trigonal Ni$_3$Cu$_5$In$_4$ (P$\bar{3}$m1, #164), (10$\bar{1}$0) surface plane, thickness t = 3.7 Å | HSE06 | work function: 4.1 eV
hexagonal NbAu$_2$ (P6/mmm, #191), (10$\bar{1}$0) surface plane, thickness t = 16.0 Å | HSEsol+SOC (remark: doubtful) | work function: 5.4 eV
tetragonal Hf$_2$ZrNi (P4/mmm, #123), (110) surface plane, thickness t = 8.9 Å | LDA | work function: 4.0 eV
In$_2$GaV$_3$C$_3$Ge$_3$, freestanding sheet | PBEsol (remark: doubtful) | work function: 4.0 eV
Pt3S2Se4, Cl substituting for Se (site 1 of 2) in a sheet, 1 in 12 | r2SCAN (remark: doubtful) | work function: 5.0 eV
NiAl6 (R-3), (0001) surface, 11.2 Å film | HSE06 | work function: 3.9 eV
tetragonal ZrPd$_2$Ag (P4/mmm, #123), (110) surface plane, thickness t = 7.3 Å | HSE06 (remark: doubtful) | work function: 4.3 eV
tetragonal Ag$_2$Zn$_2$Sn (P4/mbm, #127), (101) surface plane, thickness t = 10.7 Å | HSE12s | work function: 4.1 eV